DFT results

Within DFT (r2SCAN), IrLa$_2$O$_6$Pd [C2/c] is found to have a magnetic moment per atom of 0.0 μ_B/atom.
Within DFT (r2SCAN), CoCuFeN$_4$NiSr$_2$ [P$\bar{1}$] is found to have a magnetic moment per atom of 0.0 μ_B/atom.
Mo$_2$P$_2$Sb$_3$ [Amm2] was studied in r²SCAN+rVV10, where its magnetic moment per atom equals 0.0 μ_B/atom.
Ge$_3$Pd$_2$Ta [P2$_1$2$_1$2$_1$] was studied in DFT (r2SCAN), where its magnetic moment per atom equals 0.0 μ_B/atom.
Within DFT (r2SCAN), Al$_2$CoMn [Cmcm] is found to have a magnetic moment per atom of 0.0 μ_B/atom.
Ge$_5$O$_{16}$Si$_3$ [Cmmm] was studied in DFT (r2SCAN), where its magnetic moment per atom equals 0.0 μ_B/atom.
Ti5Si3C [P63/mcm] was studied in DFT (r2SCAN), where its magnetic moment per atom equals 0.0 μ_B/atom.
Within DFT (r2SCAN), BSc$_4$ [Cmcm] is found to have a magnetic moment per atom of 0.1 μ_B/atom.